DFT results

compound  symmetry  functional  density ρ [g/cm3]  mean nearest-neighbour (NN) spacing [Å]  cell parameter a [Å]  unit-cell parameter b [Å]  unit-cell parameter c [Å]  lattice angle β of the conventional cell [degrees]
ordered In₀.₇₅Al₀.₁₂₅Ga₀.₁₂₅N  No. 8  r²SCAN  6.504  2.022  11.15  6.890  8.152  133.0